DFT results

At the r2SCAN+U level, orthorhombic Mn2ZrWO8 (space group No. 65) shows a separation of the two highest valence bands in the VBM spin channel of 0.43 eV.
At the r2SCAN meta-GGA level, rhombohedral KOs(PO4)2 (space group No. 148) shows a separation of the two highest valence bands in the VBM spin channel of 0.38 eV.
At the r2SCAN+rVV10 level, rhombohedral Tl3Bi3PaSe8 (space group No. 166) shows a separation of the two highest valence bands in the VBM spin channel of 0.97 eV.